First-principles data

| Formula | Case | Theory | Remark | Result |
|---|---|---|---|---|
| hydrogenated amorphous SiCN with 39 atomic percent hydrogen (simulated as Si36N22C28H54) | reaction Si-H + H2 → Si-H + H2 of one molecule with one Si-H bond, at one 1.48 Å bond picked for a low transition state, with the attacked Si bonded to 1 H and 3 C, and the leaving H to 1 Si, in the product | r²SCAN+rVV10 | the glass is a bond-switching model | Bader charge on the attacked Si atom 2.70 e; QTAIM charge of the molecule's attacking H atom -0.68 e |
| compacted SiO2 glass | reaction Si-O + H2O → Si-OH + H-O of one molecule with one Si-O bond, prior to gas exposure, at one typical 1.62 Å bond between the Si to be attacked (bound to 4 O) and the leaving O (bound to 2 Si, bond angle 137°) | r²SCAN+rVV10 | the glass is a bond-switching model | Bader charge on the attacked Si atom 3.27 e; Bader charge on the leaving O atom -1.63 e |
| Si2N2O in the amorphous state | reaction Si-N + H2O → Si-OH + H-N of one molecule with one Si-N bond, before the molecule arrives at one representative 1.75 Å Si–N bond, attacked Si coordinated by 4 N, leaving N by 3 Si at 90° and 151° to that bond | r²SCAN+rVV10 | a learned potential made the glass | Bader charge on the attacked Si atom 3.11 e; Bader charge on the leaving N atom -2.29 e |
| hydrogenated amorphous silicon-carbon alloy (a-SiC:H) with 42 at.% H (model composition Si40C44H60) | reaction Si-H + H2 → Si-H + H2 of one molecule with one Si-H bond, at one 1.49 Å bond picked for a low transition state, with the attacked Si bonded to 1 H and 3 C, and the leaving H to 1 Si, before the molecule comes | r²SCAN+rVV10 | the glass is a bond-switching model | Bader charge on the attacked Si atom 2.71 e; Bader charge on the leaving H atom -0.67 e |